DFT results

[r2SCAN+rVV10] cubic BiAg4Sb in F-43m, no. 216 (remark: doubtful): near-Fermi-level density of states (DOS, window half-width ≈ 0.4 eV) = 0.398 states/eV per atom
[vdW-DF2] orthorhombic MoWTa2S8 in Imm2, no. 44, substitutional As impurity at the S site (As(S)) (site 4 of 4), 1 of 16 replaced: near-Fermi-level density of states (DOS, window half-width ≈ 0.4 eV) = 0.558 states/eV per atom
[DFT-HSE06] orthorhombic Si3C2Ge in Pmn21, no. 31, neutral Si on the Ge site (Si(Ge)), supercell size: 24 atoms: near-Fermi-level density of states (DOS, window half-width ≈ 0.4 eV) = 0.088 states/eV per atom
[r2SCAN+D3(BJ)] orthorhombic Mo2NbSi6 in C222, no. 21, neutral vacant Si site (Va(Si)) (next to 4 Mo, 1 Nb and 5 Si), supercell size: 36 atoms: near-Fermi-level density of states (DOS, window half-width ≈ 0.4 eV) = 0.345 states/eV per atom
[DFT-HSE06] Y2CuGeBi in P63/mmc, Ta substituting for Y, 1 in 12: near-Fermi-level density of states (DOS, window half-width ≈ 0.4 eV) = 0.259 states/eV per atom
[DFT-r2SCAN] monoclinic Sc6AsP2Sb3 in C2/m, no. 12, neutral vacant Sb site (Va(Sb)) (site 1 of 2), supercell size: 36 atoms: near-Fermi-level density of states (DOS, window half-width ≈ 0.4 eV) = 0.304 states/eV per atom
[DFT-HSE06] T′-La2CuO4 in I4/mmm, Pd substituting for Cu, 1 in 5 (remark: doubtful: the run may have ended in a false, metastable or unconverged electronic or spin state): near-Fermi-level density of states (DOS, window half-width ≈ 0.4 eV) = 0.079 states/eV per atom
[DFT-HSE06] tetragonal Hf2Ge in I4/mcm, no. 140, substitutional Ta impurity at the Hf site (Ta(Hf)), 1 of 16 replaced: near-Fermi-level density of states (DOS, window half-width ≈ 0.4 eV) = 0.285 states/eV per atom